{"formula": "Zr0.25Sc0.75Ge2", "sg": "Cmcm", "case": "random alloy", "xc": "r2SCAN meta-GGA", "mean nearest-neighbor Zr–Ge bond distance [Å]": 2.91, "mean nearest-neighbor Sc–Ge bond distance [Å]": 2.90}
{"formula": "In0.246Ga0.754P", "sg": "F-43m", "case": "random alloy", "xc": "r2SCAN+rVV10", "mean nearest-neighbor In–P bond distance [Å]": 2.51, "mean nearest-neighbor Ga–P bond distance [Å]": 2.37}
{"formula": "Si₀.₉₆₉C₀.₀₃₁", "sg": "Fd3̄m, no. 227", "case": "statistically disordered mixed crystal", "xc": "r2SCAN meta-GGA", "mean nearest-neighbour Si–Si distance [Å]": 2.35, "mean nearest-neighbor Si–C bond distance [Å]": 2.01}
{"formula": "Ni0.75Zn0.25WO4", "sg": "P2/c", "case": "random alloy", "xc": "r2SCAN+U", "mean nearest-neighbor Ni–O bond distance [Å]": 2.07, "mean nearest-neighbor Zn–O bond distance [Å]": 2.09}
{"formula": "CuGa0.125B0.875Se2", "sg": "I-42d", "case": "random alloy", "xc": "r2SCAN meta-GGA", "mean nearest-neighbor Ga–Se bond distance [Å]": 2.37, "mean nearest-neighbor B–Se bond distance [Å]": 2.10}
{"formula": "Ge0.756Zn0.244Te", "sg": "R3m", "case": "random alloy", "xc": "r2SCAN+rVV10", "remark": "The semilocal gap was 0.06 eV narrower at other k-points than at the end members' valleys, so the gap is too wide by about that", "mean nearest-neighbor Ge–Te bond distance [Å]": 2.80, "mean nearest-neighbor Zn–Te bond distance [Å]": 2.60}
{"formula": "Cd₀.₇₅Mg₀.₂₅GeAs₂", "sg": "I4̄2d, no. 122", "case": "statistically disordered mixed crystal", "xc": "r2SCAN+rVV10", "mean nearest-neighbor Cd–As bond distance [Å]": 2.64, "mean nearest-neighbor Mg–As bond distance [Å]": 2.60}
{"formula": "Cr₀.₅Zr₀.₅N", "sg": "Fm3̄m, no. 225", "case": "statistically disordered mixed crystal", "xc": "r2SCAN meta-GGA", "mean nearest-neighbor Cr–N bond distance [Å]": 2.17, "mean nearest-neighbor Zr–N bond distance [Å]": 2.24}
{"formula": "Bi12Ge0.667Sn0.333O20", "sg": "I23", "case": "random alloy", "xc": "r2SCAN meta-GGA", "mean nearest-neighbor Ge–O bond distance [Å]": 1.77, "mean nearest-neighbor Sn–O bond distance [Å]": 1.96}
{"formula": "Pb₀.₆₃₃Hg₀.₃₆₇Te", "sg": "Fm3̄m, no. 225", "case": "statistically disordered mixed crystal", "xc": "r2SCAN+rVV10", "mean nearest-neighbor Pb–Te bond distance [Å]": 3.25, "mean nearest-neighbor Hg–Te bond distance [Å]": 3.17}
{"formula": "CdSn₀.₁Si₀.₉P₂", "sg": "I4̄2d, no. 122", "case": "statistically disordered mixed crystal", "xc": "r2SCAN+rVV10", "mean nearest-neighbor Sn–P bond distance [Å]": 2.48, "mean nearest-neighbor Si–P bond distance [Å]": 2.25}
{"formula": "BeS₀.₄₉₂Se₀.₅₀₈", "sg": "F4̄3m, no. 216", "case": "statistically disordered mixed crystal", "xc": "r2SCAN meta-GGA", "mean nearest-neighbor Be–S bond distance [Å]": 2.13, "mean nearest-neighbor Be–Se bond distance [Å]": 2.22}
{"formula": "Cu₂CdSn₀.₂₅Ge₀.₇₅Se₄", "sg": "I4̄2m, no. 121", "case": "statistically disordered mixed crystal", "xc": "r2SCAN meta-GGA", "mean nearest-neighbor Sn–Se bond distance [Å]": 2.57, "mean nearest-neighbor Ge–Se bond distance [Å]": 2.41}
{"formula": "Pd₀.₇₄₆Al₀.₂₅₄", "sg": "Fm3̄m, no. 225", "case": "statistically disordered mixed crystal", "xc": "r2SCAN meta-GGA", "mean nearest-neighbour Pd–Pd distance [Å]": 2.79, "mean nearest-neighbor Pd–Al bond distance [Å]": 2.67, "mean nearest-neighbour Al–Al distance [Å]": 2.97}
{"formula": "Pt0.952W0.048Se2", "sg": "P-3m1", "case": "random alloy", "xc": "r2SCAN+rVV10", "mean nearest-neighbor Pt–Se bond distance [Å]": 2.52, "mean nearest-neighbor W–Se bond distance [Å]": 2.56}
{"formula": "Cu2Hg0.5Mn0.5GeS4", "sg": "Pmn21", "case": "random alloy", "xc": "r2SCAN meta-GGA", "mean nearest-neighbor Hg–S bond distance [Å]": 2.56, "mean nearest-neighbor Mn–S bond distance [Å]": 2.43}